Calculated properties

| Crystal | Case | Theory | Result |
|---|---|---|---|
| first intermediate of Ga–O bond scission in Ga(OH)2(H2O)-OGa(OH)2(H2O) (Ga2O3 cluster model) by aqueous HF2⁻ | 3 further explicit waters, etchant at 1 mol/L, a path on which the metal first binds the new group; at this point: with the bond whole and a new group other than water on the metal | ωB97M-V/SMD//B3LYP-D4 | bond order (Wiberg) of the new Ga–F linkage 0.51 |
| first transition state encountered when HF and H3O⁺ jointly cleave the Ga-O bond of Ga(OH)F(H2O)-OGa(OH)2(H2O) (a cluster representing Ga2O3) in aqueous solution | 3 further explicit waters, etchant at 1 mol/L, its parts already together, a path on which the metal first binds the new group; at this point: Ga-F forms | ωB97M-V/SMD//B3LYP-D4 | Wiberg bond index (WBI) for the incipient Ga–F bond 0.06 |